| Compound | Symmetry | Theory | Density of states N(E) averaged over approximately E$_F$ ± 0.2 eV [states/eV per atom] | Mean Fermi velocity ⟨v$_F$⟩ [10⁵ m/s] |
|---|---|---|---|---|
| Pt | Fm-3m | PBEsol | 1.897 | 4.117 |